Computed values

crystal, space group, case, theory, remark, electron affinity (EA) [eV], expt.
rubidium cadmium bromide, Pnma, "(001) slab, Br termination above Rb, from the bulk band edges", r2SCAN+rVV10, -, 3.01, -
Ba₇Fe(BO₃)₆, P-1, "(001) slab, Ba termination above 3 O, from the bulk band edges", hybrid DFT (HSE06), -, 3.53, -
scheelite-type CaZnF₄, -, "(101) slab, F termination above Ca, from the bulk band edges", hybrid DFT (HSE06), -, 0.79, -
Na2ThF6, P321, "(10-11) surface, ending in half a plane of F over F and NaF, from the bulk band edges", hybrid DFT (HSE06), -, 1.84, -
wurtzite-derived cadmium germanium nitride, -, "(100) slab, N termination above CdGe, from the bulk band edges", DFT (r2SCAN), -, 4.48, -
Sr₃(BO₃)P, P6₃/mmc, "(10-11) slab, half a plane of P termination above Sr, from the bulk band edges", hybrid DFT (HSE06), -, 0.34, -
Sr₂TaMoO₆, I4/m, "(001) slab, TaMoO₄ termination above Sr₂O₂, from the bulk band edges", r2SCAN+U, -, 1.69, -
silver nitrite, Imm2, "(100) slab, AgNO₂ termination above AgNO₂, from the bulk band edges", r2SCAN+rVV10, -, 4.37, -
Ce4NS3Cl3, Cmc21, "(100) surface, ending in Cl (out of CeSCl) over CeS (out of CeSCl) and Ce2NSCl, from the bulk band edges", DFT (r2SCAN), -, 3.50, -
defect chalcopyrite zinc aluminum selenide, -, "(001) slab, half a plane of Al termination above 2 Se, from the bulk band edges", DFT (r2SCAN), -, 4.60, -
K2Te, Fm-3m, "(111) surface, ending in K over Te, from the bulk band edges", hybrid DFT (HSE06), -, 1.04, -
La₃CrN₅, I4/mcm, "(100) slab, La termination above 2 N, from the bulk band edges", hybrid DFT (HSE06), "The ionisation energy lies outside the usual range, so it may be wrong", 0.76, -
La₃Ta₂N₅Se₂, I4/mmm, "(103) slab, half a plane of La termination above Se, from the bulk band edges", DFT (r2SCAN), -, 4.26, -
GdLuO₃, Pnma, "(100) slab, 2 O termination above GdO, from the bulk band edges", DFT (r2SCAN), -, 1.33, -
La4Ti3O12, R-3, "(0001) surface, ending in La over 3 O, from the bulk band edges", DFT (r2SCAN), -, 2.04, -
Ba₃Al₂S₆, C2/c, "(001) slab, Ba termination above S, from the bulk band edges", hybrid DFT (HSE06), -, 1.63, -
alpha-La₂W₂O₉, -, "(100) slab, O termination above La, from the bulk band edges", hybrid DFT (HSE06), -, 2.88, -
TiO2-II, Pbcn, "(110) surface, ending in O over Ti, from the bulk band edges", hybrid DFT (HSE06), -, 3.84, "TiO2 (phase not stated): electron affinity = 4.8 eV (single crystal, (110) face, derived from measured work function minus bulk Fermi level depth, UPS and conductivity)"
Sr3LaP3, P213, "(110) surface, ending in P over SrLaP2, from the bulk band edges", hybrid DFT (HSE06), -, 2.21, -
yavapaiite-type BaSn(PO₄)₂, -, "(001) slab, half a plane of Ba termination above O, from the bulk band edges", hybrid DFT (HSE06), -, -0.71, -
Sr₆Si₂O, P2₁/c, "(010) slab, Sr termination above Sr and Si, from the bulk band edges", DFT (r2SCAN), -, 1.63, -
cubic perovskite lanthanum chromium oxide, -, "(110) slab, half a plane of O termination above LaCrO, from the bulk band edges", hybrid DFT (HSE06), -, 2.62, -
platinum diarsenide, Pa-3, "(100) slab, As termination above Pt, from the bulk band edges", DFT (r2SCAN), -, 5.03, -
Sr₃SnS₄, I4/mmm, "(100) slab, Sr₃SnS₄ termination above Sr₃SnS₄, from the bulk band edges", hybrid DFT (HSE06), -, 2.29, -